compound  symmetry  case  functional  remark  result
Si  -  substitutional gallium impurity complexed with a substitutional aluminum impurity, M_tot = 1 μ_B at q = -1, M_tot = 0 μ_B at q = -2  HISS  the pair isn't bound at some charges; this method missed its lab check  charge-state transition level (−/2−) referenced to the VBM 1.18 eV; charge-state transition level (−/2−) under the CBM 0.24 eV
an extra Ni atom in amorphous WO3  -  mean over cells' lowest sites  HSE06 on r2SCAN geometries  not checked against measurements; a learned potential made the glass; charge or spin leaves the guest in some cells; this method may prefer other sites  charge-state transition level (3+/2+) referenced to the VBM 0.75 eV
HfO4Zr  Pc  gold on the hafnium site, M_tot = 0 μ_B at q = -3, M_tot = 1 μ_B at q = -4  HISS  it has rearranged away from the named sites; one charge is never the lowest (negative U); this method missed its lab check  charge-state transition level (3−/4−) referenced to the VBM 6.05 eV; charge-state transition level (3−/4−) under the CBM 0.44 eV
an extra In atom in densified amorphous SiO2  -  mean over cells' lowest sites  r2SCAN+rVV10 on r2SCAN geometries  not checked against measurements; the glass is a bond-switching model  charge-state transition level (3+/+) referenced to the VBM 0.69 eV; charge-state transition level (+/0) referenced to the VBM 5.09 eV
monoclinic ZrO2  P21/c  C on O's site next to Cl on O's site, in its lowest form at each charge  r²SCAN  its two charges lie on unlike sites or axes; not checked against measurements  charge-state transition level (3+/−) referenced to the VBM 2.12 eV; pressure derivative of the (+3/-1) level position above the valence-band maximum 27 meV/GPa; pressure dependence of the (+3/-1) level depth below E_C, d(E_C − E_T)/dP -26 meV/GPa
alpha-quartz SiO2  P3221  C on Si's site next to Ge on Si's site, net spin 1 μB at charge +1 and 0 μB at charge 0  r²SCAN  this method missed its lab check  charge-state transition level (+/0) referenced to the VBM 0.04 eV; charge-state transition level (+/0) under the CBM 6.56 eV
corundum (Al2O3)  -  gold on the aluminum site, M_tot = 2 μ_B at q = 0, M_tot = 1 μ_B at q = -1  HISS  this method missed its lab check  charge-state transition level (0/−) referenced to the VBM 4.21 eV; charge-state transition level (0/−) under the CBM 5.24 eV
interstitial Co in amorphous Nb2O5  -  averaged over the lowest-energy site in each cell  r²SCAN  not checked against measurements; a learned potential made the glass  charge-state transition level (3+/2+) referenced to the VBM 1.28 eV
Al2SbAs  P-4m2  Si on Al's site, an ordered alloy  r2SCAN+rVV10 with HSE06 band edges + a hydrogenic model with r2SCAN's band mass  spin-orbit coupling matters here, and is left out; this method missed its lab check  charge-state transition level (+/0) referenced to the VBM 1.31 eV; charge-state transition level (+/0) under the CBM 0.02 eV
ZrSiO4  I41/amd  P on O's site  HSE06  an unsure finite-size correction; the host's gap may be too narrow; not checked against measurements  charge-state transition level (7+/5+) referenced to the VBM 1.77 eV; charge-state transition level (7+/5+) under the CBM 4.69 eV
2H-MoSe2  -  barium on the molybdenum site  HSE06  -  charge-state transition level (−/2−) referenced to the VBM 0.90 eV; charge-state transition level (−/2−) under the CBM 0.51 eV
cubic S3SeZn4  P-43m  bromine on the sulfur site, alloy with an ordered atomic arrangement  DD-RSH-CAM  a charge may not be stable; this method missed its lab check  charge-state transition level (+/−) referenced to the VBM 3.61 eV; charge-state transition level (+/−) under the CBM 0.10 eV
OZn  -  carbon on the oxygen site, N↑ − N↓ equivalent to 1 μB at q = +3 and 0 μB at q = +2, higher-lying local minimum at q = +3  HSE06  one charge is never the lowest (negative U)  charge-state transition level (3+/2+) referenced to the VBM 0.96 eV; charge-state transition level (3+/2+) under the CBM 1.58 eV
rhombohedral O6Pb2TiZr  R3m  niobium on the lead site, lattice site of multiplicity 3 and Wyckoff letter a, bonded to 9 O, bond lengths averaging 2.77 Å  HSE06  less sure for a partly filled d or f shell; the host's gap is unsure  charge-state transition level (0/−) referenced to the VBM 3.48 eV; charge-state transition level (0/−) under the CBM 0.44 eV
wurtzite GaN  P63mc  P on N's site next to a vacancy of N, net spin 1 μB at charge +2 and 0 μB at charge +1  r²SCAN  one charge is never the lowest (negative U); one charge would lose its carrier to a band; this method missed its lab check  charge-state transition level (2+/+) referenced to the VBM -0.13 eV; charge-state transition level (2+/+) under the CBM 2.49 eV
interstitial Ti inside the layer in free-standing monolayer TiS3  -  -  r2SCAN+rVV10  depends on the cell's size; a carrier spreads over the cell; the same atoms are lower as another defect; such values missed their lab check  charge-state transition level (2+/+) referenced to the VBM -0.31 eV; charge-state transition level (2+/+) under the CBM 0.83 eV; ε(+2/+1) vs. vacuum -5.90 eV